First-principles data

We ran DFT-LDA on a Li substitutional on Cu ($\mathrm{Li_{Cu}}$) in theta-CuGa$_{2}$ (1 in every 8 substituted) and found that its energy of substitution is -0.3 eV.

We ran PBE+D3(BJ) on a Se substitutional on P ($\mathrm{Se_{P}}$) in rhombohedral Al$_{2}$NP (R-3m, rhombohedral) (1 in every 7 substituted) (remark: doubtful: it includes the strain energy of another functional's geometry) and found that its energy of substitution is 0.4 eV.

We ran SevenNet-l3i5 (machine-learned potential) on an In substitutional on Si ($\mathrm{In_{Si}}$) (site 1 of 4) in monoclinic GeSi$_{4}$C$_{4}$Sn (Cm, monoclinic) (1 in every 12 substituted) and found that its energy of substitution is 1.5 eV.

We ran PBE+D3(BJ) on an As substitutional on S ($\mathrm{As_{S}}$) (site 3 of 4) in trigonal WSSe (P3m1, trigonal) (1 in every 12 substituted) and found that its energy of substitution is 2.0 eV.

When a Sb substitutional on Si ($\mathrm{Sb_{Si}}$) (site 1 of 5) in monoclinic SnSi$_{5}$Ge$_{5}$C (Pm, monoclinic) (1 in every 10 substituted) is calculated with r2SCAN meta-GGA, the energy of substitution is -0.3 eV.

When Al substituting for Si in tetragonal WSi2 (I4/mmm) (1 in 18) is calculated with PET-OMat-S (machine-learned potential), the energy of substitution is 0.1 eV.

We ran optB88-vdW on a Bi(Se) center in ordered GaTe0.25Se0.25S0.5 (P3m1) (site fraction 1/4) (remark: doubtful: it includes the strain energy of another functional's geometry) and found that its energy of substitution is 2.2 eV.

When a substitutional Ag atom ($\mathrm{Ag_{Co}}$) (16-fold site) in cubic Co (Fd-3m, cubic) (1 in every 24 substituted) is calculated with SevenNet-0 (machine-learned potential), the energy of substitution is 0.7 eV.

When Lu substituting for Y in La3Y (P63/mmc) (1 in 6) is calculated with WC (remark: doubtful: it includes the strain energy of another functional's geometry), the energy of substitution is 0.1 eV.

We ran DFT (PBEsol) on a substitutional Ga atom ($\mathrm{Ga_{Pd}}$) in cubic Pd (Fm-3m, cubic) (1 in every 27 substituted) and found that its energy of substitution is -2.2 eV.

When a Si substitutional on Pb ($\mathrm{Si_{Pb}}$) in hexagonal La$_{5}$Pb$_{3}$Cl (P6$_{3}$/mcm, hexagonal) (1 in every 12 substituted) is calculated with PET-OMAD-S (machine-learned potential), the energy of substitution is -0.1 eV.

When a N substitutional on O ($\mathrm{N_{O}}$) (site 1 of 3) in beta-Ga$_{2}$O$_{3}$ (C2/m, monoclinic) (1 in every 18 substituted) is calculated with SevenNet-0 (machine-learned potential), the energy of substitution is 4.7 eV.

When a Cd substitutional on In ($\mathrm{Cd_{In}}$) in hexagonal InS (P6$_{3}$/mmc, hexagonal) (1 in every 16 substituted) is calculated with MACE-MPA-0 (machine-learned potential) (remark: doubtful: it includes the strain energy of another functional's geometry), the energy of substitution is 0.7 eV.

We ran PBE+D3(BJ) on Sc substituting for Mo (site 1 of 3) in MoSTe (Cm) (1 in 9) and found that its energy of substitution is -0.2 eV.

When a Na substitutional on Ca ($\mathrm{Na_{Ca}}$) in tetragonal CaMgF$_{4}$ (P4/mmm, tetragonal) (1 in every 4 substituted) is calculated with DFT (PBE), the energy of substitution is 6.5 eV.

When Cl substituting for Se in 1T-HfSe2 (P-3m1) (1 in 18) is calculated with PBE+D3(BJ), the energy of substitution is -0.6 eV.